crystal & symmetry & theory & volume [Å³ per atom] \\
\hline
Al$_{2}$Sc$_{3}$YN$_{6}$ & C2 & MACE-MPA-0 (machine-learned potential) & 11 \\
TiZrSrBaO$_{6}$ & I$\bar{4}$ & DFT (PBEsol) & 13 \\